Relaxed structures from a DFT study of the reaction MoOCl4 → MoOCl3* + Cl* (dissociative adsorption) on bare Rh(111)

They can include metastable forms and reference structures, such as a clean host or a free molecule. Learned potentials proposed many of the starting structures, and made any amorphous part.

A slab (Cl4MoORh64, net moment 2.2 μB), relaxed in r2SCAN+rVV10 with the first 32 atoms held:
70
Lattice="10.7142 0 0 -5.3571 9.2788 0 0 0 25" pbc="T T F"
Rh 0 1.546 6
Rh 2.679 1.546 6
Rh 5.357 1.546 6
Rh 8.036 1.546 6
Rh -1.339 3.866 6
Rh 1.339 3.866 6
Rh 4.018 3.866 6
Rh 6.696 3.866 6
Rh -2.679 6.186 6
Rh 0 6.186 6
Rh 2.679 6.186 6
Rh 5.357 6.186 6
Rh -4.018 8.506 6
Rh -1.339 8.506 6
Rh 1.339 8.506 6
Rh 4.018 8.506 6
Rh 1.339 0.773 8.187
Rh 4.018 0.773 8.187
Rh 6.696 0.773 8.187
Rh 9.375 0.773 8.187
Rh 0 3.093 8.187
Rh 2.679 3.093 8.187
Rh 5.357 3.093 8.187
Rh 8.036 3.093 8.187
Rh -1.339 5.413 8.187
Rh 1.339 5.413 8.187
Rh 4.018 5.413 8.187
Rh 6.696 5.413 8.187
Rh -2.679 7.732 8.187
Rh 0 7.732 8.187
Rh 2.679 7.732 8.187
Rh 5.357 7.732 8.187
Rh 2.688 0.001 10.341
Rh 8.029 0 10.329
Rh 1.344 2.325 10.332
Rh 4.025 2.321 10.343
Rh 9.361 2.322 10.345
Rh 5.358 4.636 10.328
Rh 8.03 4.641 10.342
Rh 0.003 4.654 10.343
Rh -4.014 6.953 10.34
Rh -1.34 6.963 10.319
Rh 1.33 6.953 10.346
Rh 4.012 6.965 10.331
Rh 5.347 0.004 10.36
Rh 6.689 2.302 10.377
Rh 2.683 4.665 10.369
Rh 5.341 9.269 10.354
Rh 0.03 1.564 12.48
Rh 2.664 1.561 12.485
Rh 8.1 1.597 12.549
Rh -1.32 3.856 12.474
Rh 1.347 3.869 12.494
Rh 4.018 3.869 12.487
Rh 6.693 3.886 12.485
Rh -2.702 6.173 12.526
Rh -0.005 6.172 12.531
Rh 5.37 6.164 12.478
Rh -4.026 8.529 12.472
Rh -1.38 8.499 12.536
Rh 1.311 8.491 12.509
Rh 4.074 8.5 12.517
Rh 2.687 6.196 12.554
Rh 5.342 1.562 12.664
Cl -1.434 6.87 14.411
O 8.058 1.328 14.644
Cl 3.243 7.579 14.602
Mo 6.727 0.221 14.66
Cl 4.963 1.769 15.006
Cl 0.747 8.361 16.551

A slab (Cl4MoORh64, net moment 3 μB), relaxed in r2SCAN+rVV10 with the first 32 atoms held:
70
Lattice="10.7142 0 0 -5.3571 9.2788 0 0 0 25" pbc="T T F"
Rh 0 1.546 6
Rh 2.679 1.546 6
Rh 5.357 1.546 6
Rh 8.036 1.546 6
Rh -1.339 3.866 6
Rh 1.339 3.866 6
Rh 4.018 3.866 6
Rh 6.696 3.866 6
Rh -2.679 6.186 6
Rh 0 6.186 6
Rh 2.679 6.186 6
Rh 5.357 6.186 6
Rh -4.018 8.506 6
Rh -1.339 8.506 6
Rh 1.339 8.506 6
Rh 4.018 8.506 6
Rh 1.339 0.773 8.187
Rh 4.018 0.773 8.187
Rh 6.696 0.773 8.187
Rh 9.375 0.773 8.187
Rh 0 3.093 8.187
Rh 2.679 3.093 8.187
Rh 5.357 3.093 8.187
Rh 8.036 3.093 8.187
Rh -1.339 5.413 8.187
Rh 1.339 5.413 8.187
Rh 4.018 5.413 8.187
Rh 6.696 5.413 8.187
Rh -2.679 7.732 8.187
Rh 0 7.732 8.187
Rh 2.679 7.732 8.187
Rh 5.357 7.732 8.187
Rh 2.686 0.001 10.33
Rh 10.709 0.001 10.331
Rh 4.014 2.322 10.316
Rh 6.698 2.31 10.35
Rh 9.373 2.315 10.34
Rh 0.003 4.637 10.337
Rh 5.359 4.633 10.33
Rh -4.018 6.959 10.328
Rh 1.343 6.962 10.341
Rh 4.015 6.964 10.331
Rh 5.367 0.003 10.35
Rh 8.022 0.008 10.382
Rh 1.36 2.306 10.368
Rh 2.701 4.628 10.368
Rh 8.021 4.626 10.356
Rh -1.334 6.978 10.356
Rh 2.654 1.535 12.545
Rh 0.004 1.552 12.484
Rh 5.347 1.552 12.48
Rh -1.322 3.878 12.485
Rh 1.34 3.866 12.499
Rh 4.016 3.892 12.545
Rh 6.711 3.914 12.521
Rh -2.671 6.181 12.482
Rh -0.001 6.164 12.485
Rh 2.676 6.181 12.483
Rh 5.355 6.219 12.479
Rh -4.047 8.49 12.479
Rh -1.374 8.468 12.521
Rh 4.031 8.498 12.487
Rh 8.067 1.555 12.591
Rh 1.346 8.474 12.591
Cl 3.486 0.394 14.583
Cl 5.421 3.746 14.585
Mo 5.964 1.201 14.928
Cl 8.274 1.8 14.976
Cl 1.245 8.18 14.975
O 5.433 1.505 16.495

A slab (Cl4MoORh64, net moment 3 μB), relaxed in r2SCAN+rVV10 with the first 32 atoms held:
70
Lattice="10.7142 0 0 -5.3571 9.2788 0 0 0 25" pbc="T T F"
Rh 0 1.546 6
Rh 2.679 1.546 6
Rh 5.357 1.546 6
Rh 8.036 1.546 6
Rh -1.339 3.866 6
Rh 1.339 3.866 6
Rh 4.018 3.866 6
Rh 6.696 3.866 6
Rh -2.679 6.186 6
Rh 0 6.186 6
Rh 2.679 6.186 6
Rh 5.357 6.186 6
Rh -4.018 8.506 6
Rh -1.339 8.506 6
Rh 1.339 8.506 6
Rh 4.018 8.506 6
Rh 1.339 0.773 8.187
Rh 4.018 0.773 8.187
Rh 6.696 0.773 8.187
Rh 9.375 0.773 8.187
Rh 0 3.093 8.187
Rh 2.679 3.093 8.187
Rh 5.357 3.093 8.187
Rh 8.036 3.093 8.187
Rh -1.339 5.413 8.187
Rh 1.339 5.413 8.187
Rh 4.018 5.413 8.187
Rh 6.696 5.413 8.187
Rh -2.679 7.732 8.187
Rh 0 7.732 8.187
Rh 2.679 7.732 8.187
Rh 5.357 7.732 8.187
Rh 5.363 0.003 10.317
Rh 4.016 2.313 10.33
Rh 9.372 2.318 10.337
Rh 2.678 4.639 10.328
Rh 5.36 4.644 10.33
Rh 8.032 4.643 10.34
Rh -1.349 6.962 10.35
Rh 1.332 6.961 10.33
Rh 4.023 6.96 10.33
Rh -2.681 9.269 10.35
Rh 5.359 9.274 10.34
Rh 1.353 2.306 10.356
Rh 6.675 2.309 10.367
Rh -0.005 4.658 10.356
Rh -4.004 6.967 10.382
Rh 2.658 9.265 10.367
Rh 8.035 1.546 12.498
Rh -0.018 1.558 12.485
Rh 2.665 1.595 12.52
Rh 5.36 1.572 12.545
Rh -1.338 3.844 12.485
Rh 1.332 3.862 12.481
Rh 4.02 3.899 12.478
Rh 6.698 3.86 12.484
Rh 0.035 6.149 12.52
Rh 2.708 6.171 12.478
Rh 5.343 6.177 12.487
Rh -1.333 8.51 12.48
Rh 1.362 8.495 12.544
Rh 4.013 8.51 12.484
Rh -2.688 6.153 12.592
Rh -4.051 8.514 12.592
Cl 3.951 1.424 14.582
Cl 0.53 7.347 14.584
Mo -1.949 8.151 14.928
Cl -2.584 5.851 14.974
Cl -4.258 8.753 14.973
O -1.426 8.457 16.497

A slab (Cl4MoORh64, net moment 2.2 μB), relaxed in r2SCAN+rVV10 with the first 32 atoms held:
70
Lattice="10.7142 0 0 -5.3571 9.2788 0 0 0 25" pbc="T T F"
Rh 0 1.546 6
Rh 2.679 1.546 6
Rh 5.357 1.546 6
Rh 8.036 1.546 6
Rh -1.339 3.866 6
Rh 1.339 3.866 6
Rh 4.018 3.866 6
Rh 6.696 3.866 6
Rh -2.679 6.186 6
Rh 0 6.186 6
Rh 2.679 6.186 6
Rh 5.357 6.186 6
Rh -4.018 8.506 6
Rh -1.339 8.506 6
Rh 1.339 8.506 6
Rh 4.018 8.506 6
Rh 1.339 0.773 8.187
Rh 4.018 0.773 8.187
Rh 6.696 0.773 8.187
Rh 9.375 0.773 8.187
Rh 0 3.093 8.187
Rh 2.679 3.093 8.187
Rh 5.357 3.093 8.187
Rh 8.036 3.093 8.187
Rh -1.339 5.413 8.187
Rh 1.339 5.413 8.187
Rh 4.018 5.413 8.187
Rh 6.696 5.413 8.187
Rh -2.679 7.732 8.187
Rh 0 7.732 8.187
Rh 2.679 7.732 8.187
Rh 5.357 7.732 8.187
Rh 0.007 -0.001 10.34
Rh 2.674 0.004 10.342
Rh 5.348 0.011 10.345
Rh 1.342 2.321 10.328
Rh 6.693 2.325 10.329
Rh 9.367 2.322 10.332
Rh 2.681 4.633 10.343
Rh -2.678 4.651 10.345
Rh -1.35 6.949 10.343
Rh 1.337 6.952 10.332
Rh 4.021 6.95 10.342
Rh 6.693 6.957 10.319
Rh 8.036 0.019 10.354
Rh 4.03 2.335 10.377
Rh -0.02 4.622 10.369
Rh 5.349 4.646 10.359
Rh 0.025 1.546 12.479
Rh 2.659 1.539 12.485
Rh 5.345 1.466 12.55
Rh 8.069 1.501 12.518
Rh 1.337 3.865 12.487
Rh 6.696 3.897 12.508
Rh -2.669 6.197 12.531
Rh 0.002 6.178 12.494
Rh 2.659 6.191 12.485
Rh 5.343 6.224 12.535
Rh -4.018 8.532 12.527
Rh -1.321 8.494 12.474
Rh 1.339 8.471 12.48
Rh 3.993 8.501 12.473
Rh -1.344 3.854 12.553
Rh 3.997 3.87 12.663
Cl -3.991 7.079 14.41
O 5.557 1.639 14.645
Cl 8.447 2.683 14.603
Mo 5.853 3.344 14.66
Cl 3.632 4.105 15.004
Cl 6.526 4.442 16.559

A slab (Cl4MoORh64, net moment 2.2 μB), relaxed in r2SCAN+rVV10 with the first 32 atoms held:
70
Lattice="10.7142 0 0 -5.3571 9.2788 0 0 0 25" pbc="T T F"
Rh 0 1.546 6
Rh 2.679 1.546 6
Rh 5.357 1.546 6
Rh 8.036 1.546 6
Rh -1.339 3.866 6
Rh 1.339 3.866 6
Rh 4.018 3.866 6
Rh 6.696 3.866 6
Rh -2.679 6.186 6
Rh 0 6.186 6
Rh 2.679 6.186 6
Rh 5.357 6.186 6
Rh -4.018 8.506 6
Rh -1.339 8.506 6
Rh 1.339 8.506 6
Rh 4.018 8.506 6
Rh 1.339 0.773 8.187
Rh 4.018 0.773 8.187
Rh 6.696 0.773 8.187
Rh 9.375 0.773 8.187
Rh 0 3.093 8.187
Rh 2.679 3.093 8.187
Rh 5.357 3.093 8.187
Rh 8.036 3.093 8.187
Rh -1.339 5.413 8.187
Rh 1.339 5.413 8.187
Rh 4.018 5.413 8.187
Rh 6.696 5.413 8.187
Rh -2.679 7.732 8.187
Rh 0 7.732 8.187
Rh 2.679 7.732 8.187
Rh 5.357 7.732 8.187
Rh 0 0.008 10.339
Rh 2.678 0.001 10.329
Rh 5.36 0.006 10.332
Rh 8.041 0.013 10.338
Rh 4.022 2.317 10.332
Rh -0.001 4.634 10.327
Rh 2.68 4.634 10.332
Rh 5.368 4.629 10.346
Rh -4.015 6.958 10.332
Rh 1.338 6.966 10.335
Rh 4.018 6.97 10.333
Rh -1.331 2.323 10.371
Rh 1.341 2.306 10.381
Rh 6.697 2.311 10.374
Rh 8.039 4.621 10.37
Rh -1.34 6.974 10.358
Rh 5.368 1.545 12.505
Rh 2.662 1.57 12.513
Rh 1.358 3.892 12.484
Rh 4.001 3.906 12.482
Rh -2.689 6.204 12.484
Rh 0.022 6.197 12.482
Rh 2.68 6.189 12.49
Rh 5.344 6.198 12.486
Rh -4.036 8.473 12.481
Rh -1.341 8.463 12.523
Rh 1.359 8.474 12.495
Rh 4.01 8.482 12.487
Rh 0.032 1.529 12.569
Rh 7.995 1.51 12.597
Rh -1.318 3.919 12.567
Rh 6.672 3.897 12.556
Cl 4.003 0.761 14.37
Mo 8.516 2.094 14.789
Cl 0.024 1.136 14.942
Cl 6.601 3.63 14.926
Cl -0.949 4.237 14.932
O 7.788 0.98 15.805

A slab (Cl4MoORh64, net moment 2.1 μB), relaxed in r2SCAN+rVV10 with the first 32 atoms held:
70
Lattice="10.7142 0 0 -5.3571 9.2788 0 0 0 25" pbc="T T F"
Rh 0 1.546 6
Rh 2.679 1.546 6
Rh 5.357 1.546 6
Rh 8.036 1.546 6
Rh -1.339 3.866 6
Rh 1.339 3.866 6
Rh 4.018 3.866 6
Rh 6.696 3.866 6
Rh -2.679 6.186 6
Rh 0 6.186 6
Rh 2.679 6.186 6
Rh 5.357 6.186 6
Rh -4.018 8.506 6
Rh -1.339 8.506 6
Rh 1.339 8.506 6
Rh 4.018 8.506 6
Rh 1.339 0.773 8.187
Rh 4.018 0.773 8.187
Rh 6.696 0.773 8.187
Rh 9.375 0.773 8.187
Rh 0 3.093 8.187
Rh 2.679 3.093 8.187
Rh 5.357 3.093 8.187
Rh 8.036 3.093 8.187
Rh -1.339 5.413 8.187
Rh 1.339 5.413 8.187
Rh 4.018 5.413 8.187
Rh 6.696 5.413 8.187
Rh -2.679 7.732 8.187
Rh 0 7.732 8.187
Rh 2.679 7.732 8.187
Rh 5.357 7.732 8.187
Rh -0.003 0.012 10.34
Rh 2.677 0.004 10.33
Rh 5.357 0.009 10.331
Rh 8.035 0.003 10.324
Rh 4.015 2.32 10.335
Rh 0.002 4.639 10.327
Rh 2.679 4.635 10.337
Rh 5.357 4.635 10.34
Rh -4.016 6.957 10.331
Rh 1.337 6.967 10.335
Rh 4.022 6.968 10.339
Rh -1.336 2.337 10.354
Rh 1.334 2.304 10.391
Rh 6.683 2.323 10.379
Rh 8.03 4.624 10.37
Rh -1.343 6.973 10.359
Rh 5.367 1.547 12.52
Rh 8.029 1.523 12.519
Rh 2.65 1.567 12.522
Rh 1.355 3.891 12.486
Rh 4.002 3.903 12.486
Rh -2.692 6.211 12.484
Rh 0.025 6.202 12.482
Rh 2.679 6.195 12.492
Rh 5.348 6.193 12.485
Rh -4.04 8.48 12.479
Rh -1.343 8.468 12.522
Rh 1.36 8.486 12.488
Rh 4.006 8.501 12.49
Rh 0.008 1.532 12.564
Rh -1.307 3.921 12.569
Rh 6.68 3.863 12.648
Cl 3.987 0.76 14.37
Mo 8.015 2.476 14.714
Cl -0.533 1.239 14.876
Cl -1.14 4.375 14.943
Cl 6.308 4.193 14.977
O 7.227 1.347 15.666

A slab (Cl4MoORh64, net moment 2.1 μB), relaxed in r2SCAN+rVV10 with the first 32 atoms held:
70
Lattice="10.7142 0 0 -5.3571 9.2788 0 0 0 25" pbc="T T F"
Rh 0 1.546 6
Rh 2.679 1.546 6
Rh 5.357 1.546 6
Rh 8.036 1.546 6
Rh -1.339 3.866 6
Rh 1.339 3.866 6
Rh 4.018 3.866 6
Rh 6.696 3.866 6
Rh -2.679 6.186 6
Rh 0 6.186 6
Rh 2.679 6.186 6
Rh 5.357 6.186 6
Rh -4.018 8.506 6
Rh -1.339 8.506 6
Rh 1.339 8.506 6
Rh 4.018 8.506 6
Rh 1.339 0.773 8.187
Rh 4.018 0.773 8.187
Rh 6.696 0.773 8.187
Rh 9.375 0.773 8.187
Rh 0 3.093 8.187
Rh 2.679 3.093 8.187
Rh 5.357 3.093 8.187
Rh 8.036 3.093 8.187
Rh -1.339 5.413 8.187
Rh 1.339 5.413 8.187
Rh 4.018 5.413 8.187
Rh 6.696 5.413 8.187
Rh -2.679 7.732 8.187
Rh 0 7.732 8.187
Rh 2.679 7.732 8.187
Rh 5.357 7.732 8.187
Rh 2.682 0.002 10.34
Rh 1.344 2.322 10.336
Rh 4.017 2.322 10.335
Rh 6.689 2.315 10.33
Rh 9.367 2.318 10.335
Rh 0.001 4.638 10.327
Rh 5.353 4.639 10.329
Rh -4.015 6.959 10.331
Rh 4.007 6.956 10.34
Rh 2.676 9.277 10.324
Rh 5.352 9.271 10.339
Rh 5.347 0.01 10.38
Rh 8.021 4.635 10.36
Rh 2.69 4.652 10.391
Rh 1.326 6.948 10.353
Rh -1.329 6.971 10.37
Rh -0.008 1.542 12.492
Rh 2.639 1.542 12.486
Rh 5.362 1.537 12.52
Rh 8.063 1.537 12.487
Rh -1.341 3.836 12.482
Rh 1.326 3.84 12.485
Rh 3.986 3.881 12.522
Rh 6.726 3.887 12.521
Rh -2.708 6.185 12.484
Rh 5.368 6.217 12.479
Rh -4.029 8.509 12.485
Rh 1.355 8.523 12.519
Rh 4.016 8.518 12.49
Rh -0.033 6.13 12.569
Rh 2.695 6.186 12.563
Rh -1.346 8.52 12.649
Cl 5.352 3.127 14.37
Mo 0.526 8.059 14.713
Cl -0.332 5.758 14.945
Cl 2.685 6.808 14.873
Cl -1.817 8.673 14.977
O 6.461 0.025 15.671

A slab (Cl4MoORh64, net moment 2.2 μB), relaxed in r2SCAN+rVV10 with the first 32 atoms held:
70
Lattice="10.7142 0 0 -5.3571 9.2788 0 0 0 25" pbc="T T F"
Rh 0 1.546 6
Rh 2.679 1.546 6
Rh 5.357 1.546 6
Rh 8.036 1.546 6
Rh -1.339 3.866 6
Rh 1.339 3.866 6
Rh 4.018 3.866 6
Rh 6.696 3.866 6
Rh -2.679 6.186 6
Rh 0 6.186 6
Rh 2.679 6.186 6
Rh 5.357 6.186 6
Rh -4.018 8.506 6
Rh -1.339 8.506 6
Rh 1.339 8.506 6
Rh 4.018 8.506 6
Rh 1.339 0.773 8.187
Rh 4.018 0.773 8.187
Rh 6.696 0.773 8.187
Rh 9.375 0.773 8.187
Rh 0 3.093 8.187
Rh 2.679 3.093 8.187
Rh 5.357 3.093 8.187
Rh 8.036 3.093 8.187
Rh -1.339 5.413 8.187
Rh 1.339 5.413 8.187
Rh 4.018 5.413 8.187
Rh 6.696 5.413 8.187
Rh -2.679 7.732 8.187
Rh 0 7.732 8.187
Rh 2.679 7.732 8.187
Rh 5.357 7.732 8.187
Rh -0.003 0.005 10.326
Rh 1.333 2.32 10.327
Rh 4.027 2.316 10.331
Rh 6.707 2.308 10.344
Rh -2.669 4.635 10.339
Rh 2.685 4.638 10.333
Rh 5.354 4.642 10.318
Rh 6.701 6.949 10.335
Rh 1.343 6.958 10.332
Rh 0.004 9.276 10.329
Rh 9.362 2.33 10.381
Rh -0.002 4.655 10.368
Rh -1.354 6.946 10.36
Rh 4.042 6.951 10.371
Rh -2.663 9.267 10.356
Rh 2.668 9.27 10.365
Rh 0.025 1.536 12.487
Rh 2.672 1.551 12.487
Rh 5.329 1.556 12.499
Rh 6.657 3.835 12.459
Rh 1.364 3.855 12.486
Rh 3.998 3.853 12.486
Rh -2.69 6.207 12.517
Rh 0.029 6.162 12.508
Rh 2.713 6.163 12.493
Rh -4.028 8.534 12.48
Rh -1.37 8.535 12.52
Rh 1.367 8.507 12.503
Rh 4.031 8.506 12.485
Rh -1.278 3.874 12.597
Rh 5.364 6.174 12.559
Rh 8.027 1.536 12.67
Cl -0.003 7.748 14.369
Cl 6.79 5.867 14.629
Mo 7.319 3.29 14.678
Cl 8.257 1.098 15.004
Cl -1.156 4.119 15.037
O 5.926 3.07 15.584
